Simulation summary

| crystal | space group | system | functional | remark | theoretical band gap [eV] | measured |
|---|---|---|---|---|---|---|
| LuI3 | P63/m | +1.8% shear strain between [0001] and [11-20] | HSE06+D3 | - | 3.34 | unstrained LuI3 (R-3): band gap 4.2 eV |
| FrCs3H4O4 | P1, No. 1 | P1 order with 40% unlike pairs | DFT-HSE06 | - | 4.97 | - |
| Ga4NP2Sb | P3m1, No. 156 | - | AM05 | - | 0.00 | - |
| LaInS3 | Cmc21, No. 36 | - | HSE06+D3(BJ) | - | 2.65 | - |
| SnBi4S7 | Cm, No. 8 | - | DFT (LDA) | - | 0.38 | - |
| NaZn2AlSe4 | Aem2, No. 39 | - | r2SCANh | - | 2.29 | - |
| Sc2ZnSb4 | P-4m2 | - | DFT-HSE06 | - | 0.00 | - |
| CoSi2 | P6/mmm | - | DFT (LDA) | - | 0.00 | - |
| C22H2F10O2Se3 | P-1, No. 2 | - | HSE06+D3(BJ) | doubtful: the cell isn't fully relaxed | 2.46 | - |
| IrIn2BiO8 | Cmmm, No. 65 | - | rSCAN | - | 0.23 | - |
| RuPt3 | Pm-3m, No. 221 | - | PBEsol+DMFT | - | 0.00 | - |
| CaYPd4Si2P2 | P4mm, No. 99 | - | DFT-HSE06 | - | 0.00 | - |
| WMo7 | Fm-3m | - | HSE12s | - | 0.00 | - |
| copper thiochromite | I41/amd, No. 141 | -1% biaxial strain in the (001) plane | DFT-PBEsol | - | 0.00 | unstrained CuCr2S4 (spinel, Fd-3m): band gap 0 eV (metallic, no gap) |
| Hf2Pt2Co2ZnGa | P-4m2, No. 115 | at 1.5 GPa | DFT-PBEsol | - | 0.00 | - |
| Sr2OsRhO6 | R-3, No. 148 | - | HSEsol | - | 1.33 | - |